First-principles data

Within rev-vdW-DF2, an adlayer of atomic Ru on Ru/Si-terminated CsCl-type RuSi(110) (A = 0.97 nm²) (remark: not checked against measurements; lies above a mixture of thinner and denser layers in rev-vdW-DF2; the program warned about an electronic state) is found to have a mean formation energy per adsorbate (8.2 per nm², against Ru(s)) of 1.16 eV and a mean formation energy per adsorbate (14.4 per nm², against Ru(s)) of 0.82 eV.